At the r2SCAN+rVV10 level, Si0.5Ge0.5(100)-(2×1) with one H per dimer atom, after substituting Cl for 6.5 H per nm² (periodic surface cell, 1.23 nm² in area) (remark: one random arrangement of the alloy) shows an initial-state mean Bader charge of the surface germanium atoms that go on to bond 1 added Cl of 0.14 e, a mean net atomic charge (Bader) after modification, surface Ge with 1 added Cl neighbors of 0.35 e, a mean length of the intact back bonds to Ge, Si before the modification (surface Ge bonded to 1 Cl of the added atoms) of 2.431 Å and a mean length of the intact back bonds to Ge, Si after the modification (surface Ge bonded to 1 Cl of the added atoms) of 2.439 Å.
According to r2SCAN+rVV10, HF/In2O3(111) (bixbyite phase, coverage 10.1 nm⁻², clean starting surface) (periodic surface cell, 1.78 nm² in area) (remark: a rebuilt layer, which a real surface needn't reach) has an initial-state mean Bader charge of the surface indium atoms that go on to bond 2 added F of 1.91 e, a mean net atomic charge (Bader) after modification, surface In with 2 added F neighbors of 2.05 e, a mean In–O back-bond length before modification, for back bonds that stay intact, surface In bonded to 2 of the added F of 2.178 Å and a mean d(In–O) of intact back bonds, post-modification, surface In with 2 added F of 2.208 Å.
According to r2SCAN+rVV10, initially bare Al(100), after adsorbing 12.6 F per nm² (1.27 nm² cell) (remark: a rebuilt layer, which a real surface needn't reach) has a Bader charge before modification (mean), lifted surface Al bonded to 6 added F of 0.00 e, a mean q_Bader(Al) after modification, lifted surface Al bonded to 6 added F atoms of 2.65 e, a pre-modification mean bond distance of intact back bonds to Al for lifted surface Al coordinated by 6 added F of 2.820 Å and a mean interatomic distance r(Al–Al) in the intact back bonds once the surface is modified, for a lifted surface Al with 6 added F attached of 2.820 Å.
According to r2SCAN+rVV10, restructured clean β-Ga2O3(010) after a surface uptake of 10.2 HCl nm⁻² (periodic surface cell, 1.37 nm² in area) (remark: a rebuilt layer, which a real surface needn't reach) has an initial-state mean Bader charge of the surface gallium atoms that go on to bond 1 added Cl of 1.96 e, a mean net atomic charge (Bader) after modification, surface Ga with 1 added Cl neighbors of 2.00 e, a mean Ga–O back-bond length before modification, for back bonds that stay intact, surface Ga bonded to 1 of the added Cl of 1.954 Å and a mean d(Ga–O) of intact back bonds, post-modification, surface Ga with 1 added Cl of 1.976 Å.
According to r2SCAN+rVV10, a rearranged form of amorphous Ta2O5 with OH, after adsorbing 6.3 HF per nm² (1.27 nm² cell) (remark: a rebuilt layer, which a real surface needn't reach; one patch of a glass that a learned potential made) has an initial-state mean Bader charge of the surface tantalum atoms that go on to bond 1 added F of 3.02 e, a mean net atomic charge (Bader) after modification, surface Ta with 1 added F neighbors of 3.09 e, a mean Ta–O back-bond length before modification, for back bonds that stay intact, surface Ta bonded to 1 of the added F of 1.944 Å and a mean d(Ta–O) of intact back bonds, post-modification, surface Ta with 1 added F of 1.971 Å.
At the r2SCAN+rVV10 level, AlN(10-10), with one F on each top Al and one H on each top N, after replacing 1.1 N per nm² by 3 F each (0.93 nm² cell) (remark: a rebuilt layer, which a real surface needn't reach) shows an initial-state mean Bader charge of the surface aluminum atoms that go on to bond 1 added F of 2.51 e, a mean net atomic charge (Bader) after modification, surface Al with 1 added F neighbors of 2.53 e, a mean Al–N back-bond length before modification, for back bonds that stay intact, surface Al bonded to 1 of the added F of 1.882 Å and a mean d(Al–N) of intact back bonds, post-modification, surface Al with 1 added F of 1.857 Å.
According to r2SCAN+rVV10, initially bare InP(110), after adsorbing 8.2 Cl per nm² (1.47 nm² cell) (remark: a rebuilt layer, which a real surface needn't reach) has an initial-state mean Bader charge of the surface phosphorus atoms that go on to bond 1 added Cl of -0.82 e, a mean net atomic charge (Bader) after modification, surface P with 1 added Cl neighbors of 0.24 e, a mean P–In back-bond length before modification, for back bonds that stay intact, surface P bonded to 1 of the added Cl of 2.509 Å and a mean d(P–In) of intact back bonds, post-modification, surface P with 1 added Cl of 2.646 Å.
According to r2SCAN+rVV10, a single layer of MoS2 in which 11.5 sulfur atoms per nm² have each been exchanged for 2 O (periodic surface cell, 1.40 nm² in area) (remark: a rebuilt layer, which a real surface needn't reach) has an initial-state mean Bader charge of the surface molybdenum atoms that go on to bond 2 added O of 1.33 e, a mean net atomic charge (Bader) after modification, surface Mo with 2 added O neighbors of 2.04 e, a mean Mo–S back-bond length before modification, for back bonds that stay intact, surface Mo bonded to 2 of the added O of 2.403 Å and a mean d(Mo–S) of intact back bonds, post-modification, surface Mo with 2 added O of 2.242 Å.
According to r2SCAN+rVV10, initially bare W(110), after adsorbing 7.1 Cl per nm² (0.85 nm² cell) has an initial-state mean Bader charge of the surface tungsten atoms that go on to bond 1 added Cl of -0.07 e, a mean net atomic charge (Bader) after modification, surface W with 1 added Cl neighbors of 0.21 e, an initial mean bond distance to back-bonded W neighbours, intact bonds, for surface W that takes up 1 added Cl of 2.717 Å and a post-modification average W–W back-bond distance (unbroken bonds) at surface W sites with 1 added Cl of 2.708 Å.
According to r2SCAN+rVV10, the TiN(100) surface carrying 11.2 adsorbed bromine atoms per nm², with no adsorbates beforehand (periodic surface cell, 0.71 nm² in area) (remark: a rebuilt layer, which a real surface needn't reach) has an initial-state mean Bader charge of the surface titanium atoms that go on to bond 1 added Br of 1.84 e, a mean net atomic charge (Bader) after modification, surface Ti with 1 added Br neighbors of 1.99 e, a mean Ti–N back-bond length before modification, for back bonds that stay intact, surface Ti bonded to 1 of the added Br of 2.092 Å and a mean d(Ti–N) of intact back bonds, post-modification, surface Ti with 1 added Br of 2.143 Å.
At the r2SCAN+rVV10 level, hydroxylated monoclinic ZrO2 (-111) surface with 4.5 bridging OH/nm², after uptake of 4.5 HF/nm² (periodic surface cell, 1.33 nm² in area) (remark: a rebuilt layer, which a real surface needn't reach) shows an initial-state mean Bader charge of the surface oxygen atoms that go on to bond 1 added H of -1.28 e, a mean net atomic charge (Bader) after modification, surface O with 1 added H neighbors of -1.28 e, a mean O–Zr back-bond length before modification, for back bonds that stay intact, surface O bonded to 1 of the added H of 2.139 Å and a mean d(O–Zr) of intact back bonds, post-modification, surface O with 1 added H of 2.293 Å.
According to r2SCAN+rVV10, initially clean w-ZnO(10-10) with 17.9 × 10¹⁴ adsorbed H atoms/cm² (periodic surface cell, 1.34 nm² in area) (remark: a rebuilt layer, which a real surface needn't reach) has an initial-state mean Bader charge of the surface oxygen atoms that go on to bond 1 added H of -1.24 e, a mean net atomic charge (Bader) after modification, surface O with 1 added H neighbors of -1.27 e, a mean O–Zn back-bond length before modification, for back bonds that stay intact, surface O bonded to 1 of the added H of 1.899 Å and a mean d(O–Zn) of intact back bonds, post-modification, surface O with 1 added H of 1.983 Å.